First-principles data

Formula & Space group & System & Functional & Result \\
\hline
Mg₃AuAl₃Si₂ & P6̄2m, hexagonal & - & HSE06 & D(E) averaged from about 0.2 eV below to about 0.2 eV above E_F 0.204 states/eV per atom \\
InBN₂ & P4̄m2, tetragonal & uniaxial [001] strain of +1.5% & HSE06 & calculated energy band gap 1.86 eV \\
TaW₅Mo₂ & I4/mmm, tetragonal & - & PET-OMat-S (machine-learned potential) & lowest q = 0 optical phonon frequency ν_opt (minus sign if imaginary) 111.7 cm⁻¹ \\
In₇PAs₆ & R3m, rhombohedral & uniaxial [112̄0] strain of -2% & SevenNet-0+D3(BJ) (machine-learned potential) & lowest q = 0 optical phonon frequency ν_opt (minus sign if imaginary) 19.88 cm⁻¹ \\